{"compound": "monoclinic ScAcK2Se4", "space_group": "P2/m", "method": "HSE06", "calculated bandgap energy [eV]": 2.66}